optPBE-vdW predicts that Zn$_3$CdSe$_3$Te (space group P3m1) (under uniaxial strain of +1.5% in the [11$\bar{2}$0] direction, other dimensions fixed) has a lowest q = 0 optical phonon frequency ν$_{opt}$ (minus sign if imaginary) of 26.70 cm^-1. rev-vdW-DF2 gives Li$_3$Cl$_2$At (space group Imm2) ((001) in-plane biaxial strain of -2.4%) a strain energy of 1.162 meV per atom and an average in-plane stress (σ$_{xx}$ + σ$_{yy}$)/2 (tensile > 0) of -0.355 GPa. r2SCAN predicts that AlB4N5 (space group I-4m2) (-2.25% biaxial strain in the (001) plane, other dimensions held) has a strain energy of 18.41 meV per atom and an average in-plane stress (σ$_{xx}$ + σ$_{yy}$)/2 (tensile > 0) of -20.51 GPa. RPA@r2SCAN predicts that Sn$_3$N$_4$ (tin(IV) nitride) (space group R$\bar{3}$m) has a formation enthalpy of 0.40 eV atom⁻¹. MS-PBEl gives Hf4N (space group Cmmm) a formation enthalpy of -0.71 eV atom⁻¹. r2SCAN gives Ge$_2$Sn$_5$Si (space group Cmm2) ((001) in-plane biaxial strain of +3%) a lowest q = 0 optical phonon frequency ν$_{opt}$ (minus sign if imaginary) of 45.65 cm^-1. r2SCAN+SOC predicts that TiNbSnC (space group P63mc) has a DOS within ~0.2 eV of E$_F$ of 0.540 states/eV per atom. r2SCAN+SOC gives Ti4W (space group R-3m) a DOS within ~0.2 eV of E$_F$ of 1.179 states/eV per atom.